Computed values

Compound & Symmetry & System & Theory & Remark & Mean atomic volume [A^3/atom] \\
\hline
rhombohedral Ta2V3Mn & R-3m, no. 166 & - & r²SCAN+rVV10 & - & 14.3 \\
hexagonal krypton (Kr) & P6_3/mmc, no. 194 & pressure: 2 GPa & LDA & - & 31.9 \\
tetragonal CdSn3Se4 & P4/mmm, no. 123 & - & r²SCAN+SOC & - & 26.2 \\
trigonal Sn2SSeTe2 & P3m1, no. 156 & -1% equibiaxial strain in (0001) & HSE06+D3(BJ) & - & 25.8 \\
cubic Co3Ge & Pm-3m, no. 221 & - & HSE06 & doubtful & 12.3 \\
tetragonal Au2ZnSiS4 & I-4, no. 82 & - & HSE06 & - & 20.6 \\
wurtzite magnesium selenide & P6_3mc, no. 186 & - & PET-OMat-S (machine-learned potential) & - & 26.9 \\
Ta4CN3 & Pm & - & r²SCAN & - & 11.8 \\
orthorhombic ZrAgGa & Amm2, no. 38 & - & PBEsol & doubtful: it relaxed to a cell whose proportions differ from the given one's by over 8% & 17.8 \\
MgZn3Ge2O8 & Cm & - & PBEsol & - & 9.6 \\
L12 trinickel aluminide & - & - & HISS & - & 11.0 \\
monoclinic Zn3AsBr3 & Pm, no. 6 & - & r²SCAN+D3(BJ) & - & 26.7 \\
In3Al3NP5 & P3m1 & at 4.5 GPa & N12 & - & 19.7 \\
zinc blende beryllium selenide & F-43m, no. 216 & pressure: 10 GPa & PBEsol+D3(BJ) & - & 14.8 \\
tetragonal CaZnLaAg & P4mm, no. 99 & - & BEEF-vdW & - & 27.1 \\
monoclinic In2AlGaAs2Sb2 & Pm, no. 6 & - & r²SCAN+D4 & - & 28.3 \\